HSE06 run on an O vacancy near the interface of amorphous Al2O3 on amorphous SiO2, 2.6 Å into the amorphous Al2O3 from interface 1, total charge 0, reaction: the O vacancy + H2 → 2 H on its cations (remark: one path at one site in one model; not checked against measurements) finished: E_a,fwd = 0.33 eV, barrier height for the reverse reaction = 2.34 eV, reaction energy ΔE_r (E_FS − E_IS) = -2.01 eV
HSE06 run on Ge dangling bond back-bonded to three Ge atoms near the HfO2/Ge(001) interface, 0.7 Å into the Ge from interface 2, the lower (001) face of Ge against HfO2, total charge 0, reaction: Ge-H → bare Ge + H in a nearby bond (remark: one path at one site in one model; not checked against measurements) finished: E_a,fwd = 1.85 eV, barrier height for the reverse reaction = 0.51 eV, reaction energy ΔE_r (E_FS − E_IS) = 1.33 eV
HISS run on S vacancy in the near-interface region of amorphous Al2O3 on a single MoS2 layer, 1.5 Å into the monolayer MoS2 from interface 1, total charge +2, reaction: H in the S vacancy + H on a nearby anion → the vacancy + H2 (remark: one path at one site in one model; a lower spin state wasn't relaxed; not checked against measurements) finished: E_a,fwd = 0.69 eV
HSE06 run on O vacancy near the SiO2/Si0.75Ge0.25(001) interface, Si0.75Ge0.25 coherently strained to Si, 0.9 Å into the Si0.75Ge0.25 from interface 1, total charge 0, reaction: Si-Si + H2O → Si-OH + H-Si (remark: one path at one site in one model; the bonds that change differ from those named; the reactants have a lower arrangement; not checked against measurements) finished: E_a,fwd = 0.33 eV, reaction energy ΔE_r (E_FS − E_IS) = -1.09 eV
HISS run on an O vacancy near the interface of orthorhombic HfO2(100) on amorphous SiO2, 3.0 Å into the orthorhombic HfO2 from interface 1, total charge 0, reaction: among the atoms of the O vacancy + H2, a step that breaks Hf-H and forms Hf-H and Hf-H (remark: one path at one site in one model; a more direct path may be much lower; the start was held apart, and is no minimum; a doubtful saddle; no saddle lies above both ends; not checked against measurements) finished: E_a,fwd = 0.00 eV
LC-ωPBE run on SiO2 on a Si(001) substrate (model #2), Si dangling bond (backed by three Si, a model of the Pb1 centre) near the interface, 1.1 Å into the Si from interface 2, total charge 0, reaction: Si• + HF → Si-F + H (remark: one path at one site in one model; the released atom ends up bonded, not free; an end point may not be fully relaxed; not checked against measurements) finished: E_a,fwd = 1.53 eV